r2SCAN-D4/SMD//B3LYP-D4 run on cleavage of the Si–C bond in SiF3-CH(SiH3)2 (model cluster for SiC or SiCO) by aqueous HF2⁻, microsolvated by 3 extra waters, 1 mol/L etchant, associative route (remark: this method missed its lab check) finished: Gibbs energy of activation at 25 °C taken as the largest increase from the reactants or any preceding minimum = 90.5 kJ mol⁻¹, log10 k (Eyring, per bond, k in s⁻¹, 25 °C, 1 M etchant) = -3.1
DD-r2SCAN run on 4H-carborundum, silver in an interstitial position, net magnetization 0 μB (q = +1), 1 μB (q = 0) (remark: one charge is never the lowest (negative U); one vibration describes it poorly; such values missed their lab check) finished: SHR in charge state +1, from the geometry of charge state 0 = 32, effective mode energy in charge state +1, one-dimensional +1/0 configuration coordinate = 27 meV, effective mode energy in charge state 0, one-dimensional +1/0 configuration coordinate = 22 meV, PL band width W(0 K) for hole capture by the 0 state = 0.29 eV
harmonic transition-state theory on r2SCAN+rVV10//rev-vdW-DF2 run on elementary step CH3CHNHCH3* + * → CH3CNHCH3* + H* on Ru(10-15) (remark: the same calculation in rev-vdW-DF2 missed its lab check on barriers) finished: log10 of the forward rate constant in s⁻¹ at 200 °C = 8.6, log10 of the forward rate constant in s⁻¹ at 300 °C = 9.5, log10 of the forward rate constant in s⁻¹ at 400 °C = 10.1, log10 of the reverse reaction rate per site in s⁻¹ at unit coverages and 300 °C = 6.7
HSE06 run on monoclinic hafnium dioxide, complex formed by hydrogen in an interstitial position and nitrogen in an interstitial position, net magnetization 1 μB (q = +3), 0 μB (q = +2), metastable geometry for q = +2 (remark: the pair isn't bound at some charges; such energies were too low in their lab check) finished: vertical emission energy for radiative capture of an electron by the defect in charge state +3 = 1.85 eV